Simulation summary

r²SCAN predicts that the (110) surface of IrPtSi (F-43m) (11.9 Å film) has a mean NN distance of 2.417 Å, an extent of the slab's atomic coordinates along the surface normal of 9.925 Å and a shortest nearest-neighbor distance of 2.378 Å.
LAK predicts that the point defect Li_Ni in wolframite-type nickel molybdate (25% Li-doped) (remark: not the ground state) has a M_tot per cell of 5 Bohr magnetons and a maximum atom-resolved spin moment of 1.480 Bohr magnetons.